Calculated properties

We ran r²SCAN on polar orthorhombic (Pca21) Hf0.75Zr0.25O2 with Sc on 12.5% of the cation sites and compensating vacancies on 3.12% of the O sites (stress-free, one quasi-random Hf21Zr7Sc4O62 cell, single domain, axis 1 the long one and 3 along the polarization as counted from fluorite) (remark: not checked against measurements) and found that its piezoelectric charge coefficient (d31) is 0.4 pm/V, its piezoelectric charge coefficient (d32) is -3.4 pm/V, its piezoelectric charge coefficient (d15) is 0.4 pm/V and its piezoelectric charge coefficient (d24) is 9.6 pm/V.
When V/N co-substituted polar orthorhombic ZrO2, V at 3.12% of the cation sublattice and N at 1.56% of the anion sublattice (unstressed, one Zr31VO63N special quasi-random structure, single-domain, long axis labelled 1, positive 3 along the polarization relative to the fluorite parent phase) is calculated with r²SCAN (remark: not checked against measurements), the piezoelectric charge coefficient (d31) is -5.6 pm/V, the piezoelectric charge coefficient (d32) is -3.1 pm/V, the piezoelectric charge coefficient (d15) is -5.3 pm/V and the piezoelectric charge coefficient (d24) is 8.9 pm/V.
We ran GGA-PBEsol on polar orthorhombic HfO2 (space group Pca2_1) with 6.25% of the cations replaced by La and 6.25% by V (unstressed, one Hf28La2V2O64 special quasi-random structure, single-domain, long axis labelled 1, positive 3 along the polarization relative to the fluorite parent phase) (remark: not checked against measurements; uncertain, as one strain is very soft) and found that its piezoelectric charge coefficient (d31) is -4.7 pm/V, its piezoelectric charge coefficient (d32) is -1.7 pm/V, its piezoelectric charge coefficient (d15) is 4.9 pm/V and its piezoelectric charge coefficient (d24) is 12.5 pm/V.